First-principles data

Calculations on the N–C complex (N_i–C_Si) in diamond cubic Si (#227) (charge 0, spin 1/2, about C1 symmetry, nucleus: Si with 1 N at 1.79 Å and 3 Si at 2.33 to 2.45 Å, 3.05 Å from the atom with the most spin) with r2SCAN on HSE06 geometries yield a spin density integrated over the atom's Voronoi cell of 0.017 electrons. With PBEsol on HSE06 geometries, we obtain for Ti on Si's site in beta-Si3N4 (P63/m) (charge -2, spin 1, about Cs symmetry, nucleus: Si with 4 N at 1.64 to 1.74 Å, 3.17 Å from the atom with the most spin) a spin density integrated over the atom's Voronoi cell of 0.013 electrons. Calculations on an oxygen divacancy (V_O–V_O) in monoclinic HfO2 (charge +1, spin 1/2, on the O site with 4 Hf at a mean 2.20 Å and the O site with 3 Hf at a mean 2.08 Å, about C1 symmetry, nucleus: Hf with 5 O at 2.03 to 2.23 Å, 3.43 Å from the atom with the most spin) with DD-PBE0 on HSE06 geometries yield a spin density integrated over the atom's Voronoi cell of 0.201 electrons. Calculations on interstitial Ag (Ag_i) in α-quartz SiO2 (charge 0, spin 1/2, about C2 symmetry, nucleus: Si with 4 O at 1.63 to 1.71 Å and 1 Ag at 2.46 Å, 2.46 Å from the atom with the most spin) with r2SCAN on HSE06 geometries (remark: this charge is never the stable one) yield a spin density integrated over the atom's Voronoi cell of 0.169 electrons.